Simulation summary

We ran the study of a defect (r²SCAN, against HSE06's band edges, with one trapped carrier's self-interaction removed) on a lutetium dopant on a zirconium site (Lu_Zr) in monoclinic O15Pb5TiZr4 (space group Cm) and found that its defect formation enthalpy at mid-gap E_F under the growth conditions most favourable to the defect is 0.08 eV.

Experiment gives CdTiO3 (orthorhombic, Pnma) a density of 6.5 g/cm³ (298 K). When CdTiO3 (space group Pna21) is calculated with r²SCAN+rVV10, the density is 6.33 g/cm³, the formation energy ΔE_cp relative to the most competing phases is 16 meV atom⁻¹ and the cohesive energy is 5.53 eV per atom.